Simulation summary

Crystal	System	Method	Remark	Result
pristine (1̄11) facet of m-HfO₂	C atom (in C9H17N2Zr; bonded to 3 H and N; 1.7 Å above the adsorbate-free surface's top heavy atom; one of 3 alike) of the adsorbed product of the step ZrCp(NMe2)3 → Zr(C5H5)(NMe2)2* + NMe2*, adsorbed at a surface density of 0.76 × 10¹⁴ per cm²	r2SCAN on r2SCAN+rVV10 geometries	the product may have lower forms	Bader charge of C (ground state) 0.26 e; Bader charge of C (with the core hole, counting its charge) -0.82 e; adsorbate's gain of Bader electrons with the core hole (which overstates the charge transfer) 0.18; range of the initial-state C 1s shifts over the like atoms (highest less lowest) 0.35 eV
α-cristobalite SiO₂(101) with 4.9 Q³ silanols/nm²	C atom (in C8H19HfN2O2; bonded to 2 O and C) of the adsorbed product of the step O-Hf(NEtMe)3* + AcOH → O-Hf(NEtMe)2(OAc)* + HNEtMe (earlier: Hf(NEtMe)4 binds at O-H and loses NEtMe as HNEtMe), adsorbed at a surface density of 0.61 × 10¹⁴ per cm²	r2SCAN on r2SCAN+rVV10 geometries	the product may have lower forms	Bader charge of C (ground state) 1.60 e
clean 4H-SiC(112̄0) surface	surface C atom (bonded to 3 Si, and to Si of the adsorbate; 0.1 Å above the adsorbate-free surface's top heavy atom) beside reacted SiCl4 (split into Cl3Si (on C and Si) and Cl (on Si)), adsorbed at a surface density of 0.93 × 10¹⁴ per cm²	r2SCAN on r2SCAN+rVV10 geometries	other products may be lower	Bader charge of C (ground state) -2.69 e; Bader charge of C (with the core hole, counting its charge) -2.35 e
bare AlN(10-10)	C atom (in C9H17HfN2; bonded to H, 2 C and Hf; one of 5 alike) of reacted HfCp(NMe2)3 (split into C9H17HfN2 (on Al and N) and C2H6N (on Al)), coverage 0.59 per nm²	r2SCAN on r2SCAN+rVV10 geometries	other products may be lower	Bader charge of C (ground state) -0.25 e; Bader charge of C (with the core hole, counting its charge) -1.29 e; adsorbate's gain of Bader electrons with the core hole (which overstates the charge transfer) 0.23; range of the initial-state C 1s shifts over the like atoms (highest less lowest) 0.20 eV